Calculations on the (11-20) surface of Sn4SbP2 in #166 (10.2 Å slab) with PBEsol yield a DOS within ~0.2 eV of EF of 0.380 states/eV per atom.

Calculations on the (110) surface of Zr3Ni in #63 (12.3 Å slab) with HSE06 yield an E_vac − EF of 3.4 eV.

Calculations on the (010) surface of CuAlSeTe in #9 (16.3 Å slab) with MACE-MPA-0+D3(BJ) (machine-learned potential) yield a surface energy of 0.6 J m-2.

Calculations on a neutral Ni-on-Pd antisite in Pd2NiZn in Fm-3m (32-atom cell, from the pure elements) with r2SCAN+rVV10 (remark: doubtful: the cells may be in different spin or electronic states, so their differences needn't come from the stated change) yield an E_f of 0.5 eV.